Calculated properties

crystal; symmetry; system; method; remark; result
bare, unpassivated (0001) surface of the α polymorph of Al₂O₃; -; "surface Al atom (bonded to 3 O, and to C of the adsorbate; 0.4 Å above the adsorbate-free surface's top heavy atom; one of 2 alike) beside intact adsorbed AlMe2Cl, coverage 0.73 per nm²"; r²SCAN+rVV10; -; "shortest bond length Al-O 1.71 Å; longest bond length Al-O 1.79 Å; bond length Al-C (to the adsorbate) 2.11 Å"
amorphous SiO₂ with 4.1 OH/nm²; -; cell's unreacted O-H bonds (2, held in place) around the step O-H* + SiH3(NiPr2) → O-SiH3* + HNiPr2, 1.5 nm² cell; PBEsol Born charges; "not checked against measurements; one small patch, and a learned potential made the glass; the product may have lower forms; rough, from few k-points"; summed infrared intensity of their stretches (after the step, field normal to the surface) 15 km/mol
amorphous InGaZnO_x (In/Ga/Zn molar ratio 2/1/2); -; "O atom (bonded to 1 In, 1 Ga and 1 Zn; 3.20 Å from the defect) at an O vacancy holding one H (charge +1; as H on metal; the missing O was bonded to 2 Ga and 1 Zn; nearest metals Ga at 1.8 Å, Zn at 2.1 Å, Ga at 2.3 Å, Zn at 2.9 Å and In at 3.2 Å)"; HSE06 on r²SCAN geometries; "such values missed their lab check; a learned potential made the glass"; quadrupole coupling C_Q of ¹⁷O 4.26 MHz
3C-SiC (space group F-43m) doped with 1.5×10²¹ cm⁻³ P occupying 3.12% of the C sites; -; periodic array of neutral dopants, at the undoped r2SCAN lattice, no spin-orbit coupling; r2SCAN meta-GGA; not checked against measurements; "shift of the valence band edge on doping (aligned at the host's cores) -0.010 eV; spectral weight kept by the valence band edge 97 %; share of the valence band edge on P 4.5 %; shift of the conduction band edge on doping (aligned at the host's cores) -0.110 eV; spectral weight kept by the conduction band edge 99 %; share of the conduction band edge on P 3.0 %"
gas-phase reaction e + TaCl₂(OH) → OH⁺ + TaCl₂ + 2e; -; -; r²SCAN-D4//ωB97X-D3(BJ); "not checked against measurements; a ground state's spin is unsure"; thermochemical threshold energy at 0 K 18.38 eV
reaction H₂O₂ + SiH(OSiH₃)₃ → Si(OOH)(OSiH₃)₃ + H₂ in aqueous solution; -; undissociated molecules at 1 mol/L in pure water, no explicit solvent; LC-ωPBE-D3(BJ)/SMD//B3LYP-D4; checked against only a few measurements; Gibbs energy of reaction at 25 °C -53.6 kJ/mol
K single atom on pristine GaSe monolayer, free-standing; -; where it lands; r²SCAN+rVV10; this method missed its lab check; distance from the sheet's mid-plane 4.79 Å
ZrO₂ (Pca2₁) doped with Si at 6.25% of the cation sublattice; -; clamped to the polar phase's (001) plane at +2% biaxial strain, in its own lowest orientation, one quasi-random Zr30Si2O64 cell; r²SCAN+rVV10; the best-oriented polar phase is strongly distorted; "mean Bader charge of Si 3.30 e; mean Bader charge of Zr 2.69 e; mean Bader charge of O -1.36 e"
LuB₄; P4/mbm; r2SCAN structure; r2SCAN meta-GGA; -; "ballistic conductance per area (across the (001) plane) 0.358 ×10¹⁵ S/m²; ballistic conductance per area (across the (100) plane) 0.215 ×10¹⁵ S/m²; ballistic conductance per area (across the (110) plane) 0.209 ×10¹⁵ S/m²; ballistic conductance per area (across the (101) plane) 0.323 ×10¹⁵ S/m²; ballistic conductance per area (across the (111) plane) 0.300 ×10¹⁵ S/m²"
isolated neutral K–In atom pair; -; lowest electronic state found, relative to the separate atoms; scalar-relativistic PBE0; not checked against measurements; "interaction energy (2 Å apart) 4.414 eV; interaction energy (2.2 Å apart) 2.221 eV; interaction energy (2.4 Å apart) 1.030 eV; interaction energy (2.6 Å apart) 0.400 eV; interaction energy (2.8 Å apart) -0.080 eV; interaction energy (3 Å apart) -0.377 eV"
P2 adsorbate on the Al/Rh-terminated RhAl(110) facet; -; -; r²SCAN+rVV10//rev-vdW-DF2; "the same calculation in rev-vdW-DF2 missed its lab check; an adsorbate's atoms are at most weakly bonded to each other"; formation energy (against PH3(g) and H2(g)) -2.07 eV
gas-phase dissociative ionization e⁻ + V(O)Me3 → VMe3⁺ (rearranged) + O + 2 e⁻; -; -; CCSD(T)//ωB97X-D3(BJ); "not checked against measurements; a large triples correction"; thermochemical threshold energy at 0 K 13.77 eV